DFT results

NiTlF7 (space group P2_1, #4) by r2SCAN+U → density 6.02 g/cm³, energy above competing phases 14 meV/atom
YLaSe2S (space group P2_1/m, #11) by r²SCAN → density 5.15 g/cm³, energy above competing phases -4 meV/atom, cohesive energy 5.57 eV/atom
Rh2CsAs2 (space group I4/mmm, #139) by GGA-PBE → density 6.62 g/cm³, cohesive energy 4.24 eV/atom, states at Fermi level 0.32 per eV per atom
RhLaSi2As (space group I4mm, #107) by r²SCAN → density 6.59 g/cm³, cohesive energy 5.20 eV/atom, states at Fermi level 0.292 per eV per atom